Simulation summary

formula  space group  system  theory  remark  substitution energy [eV]
Ca<sub>4</sub>Hf<sub>4</sub>O<sub>11</sub>  #6  Y dopant on a Hf site (6-fold site), 1/8 substitution  SevenNet-0 (machine-learned potential)  -  -0.65
vanadium(II) selenide (VSe)  #63  Na dopant on a vanadium site, 1/16 substitution  GGA-PBEsol  -  -0.51
Ti5Si3  P63/mcm  Fe substituting for Ti (15-fold site), 1 in 20  SevenNet-l3i5 (machine-learned potential)  -  1.47
CuPtF6  R-3  Bi substituting for Pt, 1 in 4  WC  doubtful: it includes the strain energy of another functional's geometry  -3.49